First-principles data

Task: estimate the DFT-HSE06 result for LiBaLa₅Mo₂Tc₃O₁₈ (#1).
Answer: volume 13 Å³ per atom

Task: estimate the r²SCAN+U result for SrCuMn₂O₅ (#13).
Answer: energy of formation -2.0 eV per atom

Task: estimate the r²SCAN, by a search for non-collinear orders result for Mn₂Pd (#65).
Answer: net moment with spins free to turn 0.00 μB per formula unit

Task: estimate the DFT-r2SCAN result for Sr₃ZrSe₅ (#187).
Answer: energy of formation -1.9 eV per atom

Task: estimate the DFT-r2SCAN result for Co₂NiCuBe₃ (#107).
Answer: volume 9 Å³ per atom

Q: What does r²SCAN+rVV10 give for Sr₂HfS₃ (#194)?
A: The volume is 22 Å³ per atom.

Q: What does DFT-r2SCAN give for MnV₅N₃H (#8)?
A: The calculated band gap is 0.0 eV.

Task: estimate the r²SCAN+rVV10 result for SrZnSb₃ (#12).
Answer: net moment 0.0 μB per atom